With DFT (r2SCAN), we obtain for aktashite (Cu6Hg3As4S12) a mean atoms-in-molecules (AIM) charge on Cu of 0.55 e, a mean atoms-in-molecules (AIM) charge on Hg of 0.56 e, a mean atoms-in-molecules (AIM) charge on As of 0.76 e and a mean atoms-in-molecules (AIM) charge on S of -0.67 e.
With DFT (r2SCAN), we obtain for HfZr2Ni2Pd2As4 (No. 6) a mean atoms-in-molecules (AIM) charge on Hf of 1.69 e, a mean atoms-in-molecules (AIM) charge on Zr of 1.67 e, a mean atoms-in-molecules (AIM) charge on Ni of -0.22 e, a mean atoms-in-molecules (AIM) charge on Pd of -0.48 e and a mean atoms-in-molecules (AIM) charge on As of -0.91 e.
With DFT (r2SCAN), we obtain for TbMnSi (P4/nmm) a mean atoms-in-molecules (AIM) charge on Tb of 1.34 e, a mean atoms-in-molecules (AIM) charge on Mn of 0.32 e and a mean atoms-in-molecules (AIM) charge on Si of -1.67 e.
Calculations on Bi2MoO6 (No. 64) with DFT (r2SCAN) yield a mean atoms-in-molecules (AIM) charge on Bi of 2.01 e, a mean atoms-in-molecules (AIM) charge on Mo of 2.90 e and a mean atoms-in-molecules (AIM) charge on O of -1.15 e.
With r2SCAN+rVV10, we obtain for tetragonal AgInSe2 a mean atoms-in-molecules (AIM) charge on Ag of 0.33 e, a mean atoms-in-molecules (AIM) charge on In of 1.14 e and a mean atoms-in-molecules (AIM) charge on Se of -0.73 e.
Calculations on LiLaBi2 (No. 129) with r2SCAN+rVV10 yield a mean atoms-in-molecules (AIM) charge on Li of 0.85 e, a mean atoms-in-molecules (AIM) charge on La of 1.49 e and a mean atoms-in-molecules (AIM) charge on Bi of -1.17 e.
Calculations on ZnGa3Al2 (No. 2) with DFT (r2SCAN) yield a mean atoms-in-molecules (AIM) charge on Zn of -0.04 e, a mean atoms-in-molecules (AIM) charge on Ga of -0.57 e and a mean atoms-in-molecules (AIM) charge on Al of 0.88 e.
Calculations on YPt2Ge3 (C2/m) with DFT (r2SCAN) yield a mean atoms-in-molecules (AIM) charge on Y of 1.78 e, a mean atoms-in-molecules (AIM) charge on Pt of -1.20 e and a mean atoms-in-molecules (AIM) charge on Ge of 0.21 e.
With DFT (r2SCAN), we obtain for Y5MgRh4 (P4/mmm) a mean atoms-in-molecules (AIM) charge on Y of 1.53 e, a mean atoms-in-molecules (AIM) charge on Mg of -0.43 e and a mean atoms-in-molecules (AIM) charge on Rh of -1.80 e.
With r2SCAN+U, we obtain for Ba2ScNpO6 (No. 225) a mean atoms-in-molecules (AIM) charge on Ba of 1.59 e, a mean atoms-in-molecules (AIM) charge on Sc of 2.10 e, a mean atoms-in-molecules (AIM) charge on Np of 2.63 e and a mean atoms-in-molecules (AIM) charge on O of -1.32 e.
Calculations on Ag2PuO4 (No. 65) with r2SCAN+U yield a mean atoms-in-molecules (AIM) charge on Ag of 0.60 e, a mean atoms-in-molecules (AIM) charge on Pu of 2.68 e and a mean atoms-in-molecules (AIM) charge on O of -0.97 e.
With DFT (r2SCAN), we obtain for Hg3O2Cl2 (No. 14) a mean atoms-in-molecules (AIM) charge on Hg of 1.02 e, a mean atoms-in-molecules (AIM) charge on O of -0.95 e and a mean atoms-in-molecules (AIM) charge on Cl of -0.58 e.
With DFT (r2SCAN), we obtain for DyPtGa (Pnma) a mean atoms-in-molecules (AIM) charge on Dy of 1.65 e, a mean atoms-in-molecules (AIM) charge on Pt of -1.75 e and a mean atoms-in-molecules (AIM) charge on Ga of 0.10 e.
With DFT (r2SCAN), we obtain for CuAgGa (No. 129) a mean atoms-in-molecules (AIM) charge on Cu of -0.11 e, a mean atoms-in-molecules (AIM) charge on Ag of -0.09 e and a mean atoms-in-molecules (AIM) charge on Ga of 0.20 e.
Calculations on Nb12ZnIn3 (No. 47) with DFT (r2SCAN) yield a mean atoms-in-molecules (AIM) charge on Nb of 0.26 e, a mean atoms-in-molecules (AIM) charge on Zn of -0.71 e and a mean atoms-in-molecules (AIM) charge on In of -0.80 e.
Calculations on K3CrRh2Se6 (No. 12) with DFT (r2SCAN) yield a mean atoms-in-molecules (AIM) charge on K of 0.78 e, a mean atoms-in-molecules (AIM) charge on Cr of 1.26 e, a mean atoms-in-molecules (AIM) charge on Rh of 0.39 e and a mean atoms-in-molecules (AIM) charge on Se of -0.73 e.